Calculated properties

Compound	Space group	Case	Theory	Remark	Result
CCHCO(a) → CHC(a) + CO(a) on the iridium (100) surface	-	-	optB88-vdW//rev-vdW-DF2	not checked against measurements	ΔE_rxn (species adsorbed separately) -1.26 eV
amorphous In-Ga oxide (In:Ga = 3:1)	-	O atom (bonded to 4 In; 3.63 Å from the defect) at an O vacancy holding one H (charge +1; as H on metal; the missing O was bonded to 3 In and 1 Ga; nearest metals Ga at 2.0 Å, In at 2.1 Å, In at 2.2 Å, In at 2.4 Å and In at 3.6 Å)	LAK on r2SCAN geometries	such values missed their lab check; a learned potential made the glass	¹⁷O QCC (C_Q) 2.52 MHz
N-doped amorphous Ga-Zn-O (one N_O, Ga:Zn = 2:1)	-	charge -1, as a nitride ion, with N bonded to Ga at 1.82 Å, Ga at 1.82 Å, Zn at 1.92 Å	DFT (r2SCAN)	a learned potential made the glass	highest harmonic vibrational frequency of the defect atoms (host fixed) 811 cm^-1; Bader partial charge on that nitrogen -1.60 e
Mo₂C	Pbcn, #60	interstitial sulfur (Sᵢ) diffusion, S on the C site with that atom kicked out in the ground state, along the fastest diffusion direction, [001], H₂S and H₂ at 1 bar each, assuming a dilute solution and no compound formation	r2SCAN+rVV10 + harmonic transition-state theory on rescaled r2SCAN geometries and vibrations	not checked against measurements; the lowest interstitial has a host atom off its site, which may take a high barrier to reach; in the undisturbed crystal it would dissolve less, bind to vacancies more strongly and perhaps move faster; one saddle of the network is mostly a move of host atoms, with an assumed prefactor; reaching this path from the most stable site may cost more	log10 P (permeability in atoms/m/s, T = 100 °C) -37.0; log10 P (permeability in atoms/m/s, T = 400 °C) -11.9; log10 P (permeability in atoms/m/s, T = 800 °C) -0.1
ZnInGaO₄	R3m, #160	antimony replacing indium, ordered approximant, net defect charge +2 e, 1×10²⁶ defects/m³, e-ph scattering omitted	r2SCAN + T-matrix and Boltzmann transport	this method missed its lab check on dopants that give free carriers; the defect's scattering is probably a little low; the real, disordered material conducts heat much less well	average phonon-defect scattering rate at 0.5 THz 0.015 ns⁻¹; average phonon-defect scattering rate at 1 THz 0.20 ns⁻¹; average phonon-defect scattering rate at 1.5 THz 0.95 ns⁻¹; average phonon-defect scattering rate at 2 THz 3.0 ns⁻¹
HF/hexagonal La₂O₃(0001) at 0.8 HF nm⁻², from the clean surface	-	simulation cell with a 1.20 nm² cross-section parallel to the surface	r2SCAN+rVV10	a rebuilt layer, which a real surface needn't reach; from a provisional projection	⟨ICOHP⟩ of intact La–O back bonds, before modification, surface La sites taking up 1 added F -2.98 eV; average La-O back-bond ICOHP after surface modification (unbroken bonds, surface La with 1 added F) -3.53 eV
vapor-phase ligand metathesis of NbF₅ with SiCl(CH₃)₃ giving NbClF₄ and SiF(CH₃)₃	-	-	transition-state theory with Eckart tunneling on PBE0-D3(BJ)//ωB97X-D3(BJ)	not checked against measurements	log10 of the high-pressure-limit rate constant (cm³ molecule⁻¹ s⁻¹) at 100 °C -21.7; log10 of the high-pressure-limit rate constant (cm³ molecule⁻¹ s⁻¹) at 200 °C -20.2; log10 of the high-pressure-limit rate constant (cm³ molecule⁻¹ s⁻¹) at 300 °C -19.2; log10 of the high-pressure-limit rate constant (cm³ molecule⁻¹ s⁻¹) at 400 °C -18.5
RuAl	Pm3̄m, #221	random distribution of Ru on the Al sublattice, starting from ferromagnetic order, with defects on 6% of aluminum positions, or 2.8 out of 100 sites in the crystal	DFT-PBEsol	-	typical Al–Al nearest-neighbor distance 2.95 angstrom; typical distance d(Al–Ru) to the closest Ru atom 2.57 angstrom; typical Ru–Ru nearest-neighbor distance 2.95 angstrom
Mo	Im3̄m, #229	substitutional-interstitial Al-B pair (Al on the Mo site), 4.77 Å pair in a 108-site cell, 1 host atom common to both first shells, B–Mo coordination number 6	DFT (r2SCAN)	-	change in relaxation volume upon pair formation -0.4 Å3; greatest distance moved by a host atom 0.47 angstrom; QTAIM atomic charge q(Al) 1.20 e; d_min(Al-Mo) 2.73 angstrom; off-center displacement of Al 0.09 angstrom; QTAIM atomic charge q(B) -1.02 e
reaction Ta((CH3)3CN)(N(CH3)2)3(g) + 2 SiH2Cl2(g) → TaSi2(s) + CH3C(CH2)CH3(g) + 2 CH3NCH2(g) + 2 HCN(g) + 7/2 H2(g) + 4 HCl(g)	-	-	CCSD(T) with measured sublimation enthalpies and rev-vdW-DF2's formation energy of the solid	-	heat of reaction at 298 K (ΔH) 8.10 eV
the transition state of the gas-phase ligand exchange VCl4 + Si2H6 → VHCl3 + SiH3SiH2Cl	-	doublet path	ωB97X-D3(BJ)	-	imaginary frequency ν‡ (absolute value) 273 cm^-1; internuclear distance R(V–Si) of the additional bond between the two reactant fragments 2.89 angstrom; V-Si Mayer bond order (extra bond between the reactants) 0.27; net charge of the first reactant fragment from Hirshfeld population analysis -0.06 e; α minus β electron population on the first reactant's atoms 1.03
amorphous In-Ga mixed oxide with a molar In-to-Ga ratio of 1:1	-	O atom (bonded to 1 In and 2 Ga; 3.95 Å from the defect) at interstitial H (charge +1; as a hydroxyl; nearest metals In at 2.5 Å, Ga at 2.5 Å, Ga at 2.7 Å, Ga at 3.1 Å and Ga at 3.1 Å)	HSE06 on r2SCAN geometries	such values missed their lab check; a learned potential made the glass; includes a lasting rearrangement of the glass	¹⁷O QCC (C_Q) 5.27 MHz
hydroxylated cubic bixbyite Y₂O₃(111) with 3.1 bridging OH groups per nm²	-	reaction O-H* + AlMe3 → O-AlMe2* + CH4 (first ligand exchange), cell cross-section 1.94 nm² parallel to the surface	transition-state theory on rev-vdW-DF2//r2SCAN+rVV10	r2SCAN+rVV10 missed its lab check on barriers; a lower path may exist	common logarithm of the rate constant in s⁻¹ for the adsorbed reactant to cross the barrier at 100 °C -2.8; common logarithm of the rate constant in s⁻¹ for the adsorbed reactant to cross the barrier at 200 °C 0.5; common logarithm of the rate constant in s⁻¹ for the adsorbed reactant to cross the barrier at 300 °C 2.6; common logarithm of the rate constant in s⁻¹ for the adsorbed reactant to cross the barrier at 400 °C 4.1
N on O's site near the interface of amorphous SiO2 on amorphous InGaZnO4	-	0.3 Å into the amorphous SiO2 from interface 1, at a site bonded to 1 In + 1 Si + 1 Zn	DFT (r2SCAN)	one site in one model; a metastable level in HSE06; a nearby site is lower; a lower state of another sort isn't counted; includes a wider rearrangement of the stack; not converged with the cell's size; an unsure charge correction; its depth differs with its charge; the same calculation in HSE06 missed its lab check	(+5/+4) charge transition level above the VBM of amorphous InGaZnO₄ 1.34 eV; (+4/+3) charge transition level above the VBM of amorphous InGaZnO₄ 0.35 eV
SiH₃N(CH₃)₂ adsorbed on the Ti-precovered Si-terminated C54-TiSi₂(111) surface (17.6 Ti/nm²)	-	1.36 nm² of surface per periodic cell	r2SCAN+rVV10//rev-vdW-DF2	the same calculation in rev-vdW-DF2 missed its lab check on clean surfaces; the program warned about an electronic state; an adsorbed state may be short-lived; it may split as it lands	adsorption energy E_ads (negative = bound) -2.81 eV
RuSi	Pm-3m	Na migration by the vacancy mechanism, on Si's site, paired with a vacancy of Si, rich limits set by the pure elements or spontaneous vacancies, ignoring other compounds	optB86b-vdW on r2SCAN geometries	the same calculation in r2SCAN missed its lab check; may not be converged with the cell's size; diffusion in real samples may be far faster	diffusion activation energy at the equilibrium vacancy concentration under Ru-rich conditions 2.50 eV; diffusion activation energy at the equilibrium vacancy concentration under Si-rich conditions 3.10 eV